Q: What does PET-OMAD-S (machine-learned potential) give for trigonal Hg₂Sb₂Zn (P3m1) (-0.5% biaxial strain in the (0001) plane)?
A: The V/N is 24.9 Å³/atom.

Task: estimate the LAK result for tetragonal AgHfZr₂ (P4/mmm) (-2% biaxial strain in the (110) plane).
Answer: electronic density of states near the Fermi level (within about 0.2 eV) 0.757 states/eV per atom and mean carrier speed at the Fermi energy 2.913 10⁵ m/s

Task: estimate the DFT-LDA result for Ti2NiLi5 (I4/mmm).
Answer: electronic density of states near the Fermi level (within about 0.2 eV) 0.747 states/eV per atom

Task: estimate the HSE06 hybrid DFT result for tetragonal Ga₃Ir₂Pt (P4/mmm) (remark: doubtful: it includes the strain energy of another functional's geometry).
Answer: enthalpy of formation -0.58 eV per atom

Task: estimate the LAK result for orthorhombic ordered SrCuSi₀.₅Ge₁.₅ (Amm2) (remark: doubtful: it includes the strain energy of another functional's geometry).
Answer: enthalpy of formation -0.33 eV per atom

Task: estimate the HSE06 hybrid DFT result for SnSi3O6 (R-3).
Answer: calculated band gap 1.99 eV

Task: estimate the r2SCAN meta-GGA result for monoclinic AsCu₃S₃Se (Cm).
Answer: cell parameter a 7.572 Å, lattice parameter b 7.508 Å, lattice constant c 6.505 Å, density 4.845 g/cc and average nearest-neighbor distance ⟨d_NN⟩ 2.283 Å

Q: What does HSE06 hybrid DFT give for Ac2HfN2Se2 (I4/mmm) (on the lattice of Ac2HfN2S2)?
A: The average nearest-neighbor distance ⟨d_NN⟩ is 2.484 Å and the d_avg (Se site to first-shell neighbours) is 2.695 Å.